Computed values

BaBiBO4 (space group C2/m) by DFT (r2SCAN) => energy of formation -2.38 eV/atom
Rh5InAl4 (space group P4/mmm) by DFT (PBEsol) => theoretical band gap 0.00 eV
Mg4In5Ga (space group #2), (001)-oriented surface, 13.5 Å thick film by DFT (r2SCAN) => surface energy 0.61 J/m2
Ni2CuSb (space group #225), (110)-oriented surface, 8.3 Å thick film by BLYP => density of states within about 0.2 eV of the Fermi level 0.807 states/eV per atom
MgLaRhSi2 (space group #119) by r2SCAN+SOC => density of states within about 0.4 eV of the Fermi level 0.462 states/eV per atom
BaPdCuGa (space group #160), (11-20)-oriented surface, 6.6 Å thick film by DFT (PBEsol) => work function 3.01 eV
Cs2CuAuCl2Br4 (space group #139) by DFT (PBEsol) => hole mass (harmonic mean over directions) 0.271 m_e, shear modulus (Hill average) 7.91 GPa, Young's modulus (Hill average) 20.41 GPa, elastic constant C11 30.21 GPa, elastic constant C12 17.87 GPa
NbSeI (space group #216), (110)-oriented surface, 9.4 Å thick film by DFT (PBEsol) => work function 4.81 eV
RhAuIn4 (space group #123) by HSEsol => theoretical band gap 0.00 eV
TaWCr2 (space group #225) by DFT (r2SCAN) => density of states within about 0.4 eV of the Fermi level 0.597 states/eV per atom
V5Ge (space group #65) by r2SCAN+D3(BJ)-ATM+SOC => energy of formation -0.23 eV/atom
Ti2Nb2C3 (space group #2), neutral Nb-on-Ti antisite (NbTi), 28 atoms per supercell by DFT (r2SCAN) => mean outward shift of the defect site's first shell of neighbours 0.025 Å, largest shift of a host atom 0.032 Å
CuAlI4 (space group #82), In replacing Al (InAl), 1 of 5 replaced by hybrid DFT (HSE06) (remark: doubtful) => lattice constant a 6.555 Å, change in volume per atom 1.495 %
purple gold (AuAl2) by rev-vdW-DF2 => density of states within about 0.4 eV of the Fermi level 0.296 states/eV per atom
Sr2SnO4 (space group #64) by DFT (PBEsol) => lattice constant a 5.715 Å, lattice constant b 12.44 Å, lattice constant c 5.843 Å, density 5.724 g/cm³, mean distance to the nearest neighbour 2.155 Å, mean distance from Sr to its 8 nearest neighbours 2.709 Å
Cd5Hg3Te8 (space group #81) by DFT (r2SCAN) => lattice constant a 6.566 Å, lattice constant c 13.12 Å
Hg2ZnSTe2 (space group #119) by DFT (PBEsol) => theoretical band gap 0.00 eV
Cd2SnGeP2As2 (space group C2) by DFT (r2SCAN) => density 5.146 g/cm³, mean distance to the nearest neighbour 2.454 Å, lattice constant a 8.391 Å, lattice constant b 11.47 Å, lattice constant c 5.911 Å, β of the conventional cell 134.6 °
K3NaH4S4 (space group P1) by PET-OMAD-S (machine-learned potential) => bulk modulus 9 GPa
Y4N2S2Se (space group #12) by DFT (PBEsol) => volume 21.2 Å³/atom
NbW6Mo (space group #123) by DFT (PBEsol) => density of states within about 0.4 eV of the Fermi level 0.436 states/eV per atom
Ga7P2As2Sb3 (space group #8), neutral Ga-on-Sb antisite (GaSb) (site 2 of 3), 28 atoms per supercell, pure elements as reference by hybrid DFT (HSE06) (remark: doubtful: it includes the strain energy of another functional's geometry) => defect formation energy 1.60 eV
Ir4P3N5 (space group P1) by CAM-B3LYP => theoretical band gap 3.76 eV
MnCrFe4Pt2Pd4 (space group P-1) by DFT (r2SCAN) => net moment 1.79 μB/atom
ZrFeNi4 (space group #216) by PET-OMat-S (machine-learned potential) => volume 12.7 Å³/atom
Ba2AuSn3 (space group #69) by WC => density of states within about 0.4 eV of the Fermi level 0.376 states/eV per atom
ScZrTaO6 (space group P42nm) by DFT (LDA) => theoretical widest gap near the Fermi level 3.118 eV, theoretical gap between filled and empty levels 3.118 eV
MnAl5Cd (space group #40) by PET-OMat-S (machine-learned potential) => volume 16.4 Å³/atom
Ta3In (space group Pm-3n), neutral In-on-Ta antisite, 32-atom cell, Ta-rich by PET-MAD-S 1.6 (machine-learned potential) => defect formation energy 0.57 eV
Ti4NbGe3 (space group I4/mcm) by HISS => theoretical band gap 0.00 eV
Cu8Si (space group I4/mmm), (100) surface, 11.3 Å film by hybrid DFT (HSE06) => theoretical band gap 0.00 eV
B2 VRu (space group Pm-3m), Lu substituting for V, 1 in 16 by hybrid DFT (HSE06) (remark: doubtful) => density of states within about 0.4 eV of the Fermi level 0.905 states/eV per atom